According to r2SCAN meta-GGA, cubic MnCo₂In in #225 (on the lattice of MnCo2Al) has an incompressibility of 308 GPa.
At the TPSS level, orthorhombic TaNiGe in #62 shows a R at 589 nm of 50.24 %, a n at 589 nm of 3.732, an optical extinction coefficient at a wavelength of 589 nm of 2.759, a n at 193 nm of 2.139 and an optical extinction coefficient at a wavelength of 193 nm of 2.298.
According to HSEsol, Sr4Sb2Se in I4/mmm has a calculated minimum direct band gap of 1.160 eV.
According to PET-OMat-S (machine-learned potential), tetragonal NdRu₂AsP in #107 has a cell volume per atom of 18 Å³/atom.
According to r2SCAN meta-GGA, monoclinic Cd₄HgS₃Te₂ in #8 has a cell volume per atom of 29 Å³/atom.
At the HSEsol level, LaAgSeSO8 in P3m1 (-1.2% biaxial strain in the (0001) plane) shows a calculated minimum direct band gap of 4.905 eV.
At the DFT (PBEsol) level, WIrNi2 in I4/mmm (remark: doubtful: the average over energy may be far from the value at the Fermi level itself, and can even change the other way) shows an electronic DOS in a window of about ±0.2 eV centered on the Fermi energy of 0.802 states/eV per atom.
At the r2SCAN meta-GGA level, tetragonal Sc₄Ge₂N in #139 shows an a-axis length of 4.249 Å, a lattice constant c of 14.24 Å, a ρ_calc of 4.380 g/cm³ and an average nearest-neighbor distance ⟨dNN⟩ of 2.372 Å.
At the r2SCAN meta-GGA level, monoclinic Ga₃In₃P₂Sb₄ in #8 shows a ρ_calc of 5.312 g/cm³, an average nearest-neighbor distance ⟨dNN⟩ of 2.546 Å, an a-axis length of 7.451 Å, a cell length b of 13.01 Å, a lattice constant c of 7.518 Å and a conventional-cell β of 109.0 deg.
At the HSEsol level, CrCu5 in Cm shows a net magnetization of 0.0 Bohr magnetons per atom.
At the r2SCAN meta-GGA level, orthorhombic Nb₁₁Ta in #65 (at 3 GPa) shows a cell volume per atom of 18 Å³/atom.
According to HSE06 hybrid DFT, triclinic GaB₄As₃PSb in #1 (at 12 GPa) has a calculated bandgap energy of 1.4 eV.
According to r2SCAN+SOC, monoclinic Nb₄Co₃Ni₃Cu₂ in #6 (+0.8% biaxial strain in the (001) plane) has a calculated bandgap energy of 0.0 eV.
At the SCAN level, trigonal InGaAlSb₃ in #156 shows a calculated bandgap energy of 0.0 eV.
At the r2SCAN+rVV10 level, TiMoReSe6 in P3m1 shows an E_f of -0.7 eV per atom.
At the HSE06 hybrid DFT level, Ge4Si5C3 in P3m1 shows a calculated bandgap energy of 0.0 eV.